Mg1 Ni4 O8 (R-3m), temperature: 600, mass of: Mg, mass: 87.6 by Boltzmann equation in r²SCAN+U, with Mg's mass set to 87.6 -> r2SCAN+U BTE mode-averaged phonon linewidth normalized by frequency at 600 K with mass substitution on one element 1.69 %, relative coherence contribution to the lattice thermal conductivity at 600 K (BTE, r2SCAN+U, mass of one element modified) 5.73 %, four-phonon scattering fraction for heat-carrying phonons at 600 K (BTE, r2SCAN+U, one element's mass changed) 8.7 %, Λ50 at 600 K (phonon BTE, r2SCAN+U, mass of one element changed) 18.0 nm
Ba1 Cr2 O14 P4 (P-1), temperature: 600, mass of: Ba, mass: 24.0 by Boltzmann equation in r²SCAN+U, with Ba's mass set to 24 -> r2SCAN+U BTE mode-averaged phonon linewidth normalized by frequency at 600 K with mass substitution on one element 2.54 %, relative coherence contribution to the lattice thermal conductivity at 600 K (BTE, r2SCAN+U, mass of one element modified) 14.08 %, four-phonon scattering fraction for heat-carrying phonons at 600 K (BTE, r2SCAN+U, one element's mass changed) 11.9 %, Λ50 at 600 K (phonon BTE, r2SCAN+U, mass of one element changed) 25.1 nm